revTPSS gives Cs2Ge2I3Br3 (space group Cm) (remark: doubtful: it includes the strain energy of another functional's geometry) a ΔEf of -1.1 eV/atom.
PET-OMat-S (machine-learned potential) gives Ti3Sn2Sb2 (space group #12) a ΔEf of -0.2 eV/atom.
SevenNet-l3i5 (machine-learned potential) gives ordered In1.5Ga0.5NAs (space group #6) a ΔEf of 0.1 eV/atom.
LDA gives GeCSn14 (space group #216) (remark: doubtful: it includes the strain energy of another functional's geometry) a ΔEf of 0.2 eV/atom.
LDA predicts that GeSb2STe3 (space group #160) has a ΔEf of -0.1 eV/atom.
MACE-MPA-0+D3(BJ) (machine-learned potential) predicts that HfGeSn2O8 (space group #119) has a ΔEf of -1.9 eV/atom.
LAK gives Na2MoO4 (space group Fd-3m) a ΔEf of -2.4 eV/atom. As measured, Na2MoO4 (Fd-3m) has a formation enthalpy of -1465 kJ/mol, or -2.169 eV/atom (298 K).
LDA+SOC predicts that an atomically thin sheet of ordered Hf0.5Zr0.5SeTe (space group #10) (1 layer) (remark: doubtful: it includes the strain energy of another functional's geometry) has a ΔEf of -1.0 eV/atom.
r²SCAN predicts that Mg2SnS3 (space group #71) has a ΔEf of -1.2 eV/atom.
PBE+rVV10L gives an atomically thin sheet of antimony selenide (Sb2Se3) (space group #62) (1 layer) (remark: doubtful: it includes the strain energy of another functional's geometry) a ΔEf of -0.2 eV/atom.
GGA-PBEsol gives Lu3ScOs8 (space group #156) a ΔEf of -0.3 eV/atom.
r2SCAN+rVV10 predicts that ordered Sb2Se1.25S1.75 (space group #6) (remark: doubtful: it includes the strain energy of another functional's geometry) has a ΔEf of -0.3 eV/atom.
GGA-PBE gives ordered Mg0.5Zn0.5Te (space group #156) a ΔEf of -0.7 eV/atom.
GGA-PBE predicts that Na9SbP2 (space group #71) (remark: doubtful: it includes the strain energy of another functional's geometry) has a ΔEf of -0.3 eV/atom.
GGA-PBEsol predicts that Ru3Pt (space group #44) has a ΔEf of 0.1 eV/atom.
BLYP+D3 gives ordered InSe0.5S0.5 (space group #31) (remark: doubtful: it includes the strain energy of another functional's geometry) a ΔEf of -0.7 eV/atom.
rev-vdW-DF2 gives Ge2BiSb3Te8 (space group #6) a ΔEf of -0.1 eV/atom.
r²SCAN gives zinc metasilicate (ZnSiO3) (space group #8) (remark: doubtful: it includes the strain energy of another functional's geometry) a ΔEf of -2.2 eV/atom. As measured, ZnSiO3 (phase not stated) has a formation enthalpy of -1260 kJ/mol (298 K).
GGA-PBEsol predicts that HfVB4 (space group Immm) (remark: doubtful: it includes the strain energy of another functional's geometry) has a ΔEf of -0.9 eV/atom.
optB86b-vdW gives silver tantalate (AgTaO3) (space group #167) (remark: doubtful: it includes the strain energy of another functional's geometry) a ΔEf of -2.2 eV/atom.
GGA-PBE predicts that TiCrN2 (space group P4/mmm) has a ΔEf of -1.1 eV/atom.
MACE-MPA-0+D3(BJ) (machine-learned potential) gives BiAsSb6Se12 (space group Pm) a ΔEf of -0.3 eV/atom.
LDA gives Ta5As4 (space group I4/m) (remark: doubtful: it includes the strain energy of another functional's geometry) a ΔEf of -0.6 eV/atom.
r2SCAN+rVV10 predicts that Sr2PbMgNb2O9 (space group #164) has a ΔEf of -3.0 eV/atom.
LDA predicts that HfZrO4 (space group P21/c) has a ΔEf of -3.9 eV/atom.
LDA predicts that a sheet of alpha-GeSe (space group Pnma) (1 layer) has a ΔEf of -0.1 eV/atom.
GGA-PBEsol gives In5PAs3Sb (space group R3m) a ΔEf of -0.1 eV/atom.
MACE-MPA-0 (machine-learned potential) gives GeBiSbTe4 (space group #160) (remark: doubtful: it includes the strain energy of another functional's geometry) a ΔEf of -0.2 eV/atom.
GGA-PBE gives Nb2WMo2 (space group #166) (remark: doubtful: it includes the strain energy of another functional's geometry) a ΔEf of -0.1 eV/atom.
PBE+D3(BJ) predicts that Hf2ZrS4Se2 (space group #12) has a ΔEf of -1.6 eV/atom.
PET-OMat-S (machine-learned potential) predicts that Al6As5P (space group #157) has a ΔEf of -0.5 eV/atom.
PET-OMAD-S (machine-learned potential) gives ordered Sn0.375Si0.625 (space group #121) a ΔEf of 0.3 eV/atom.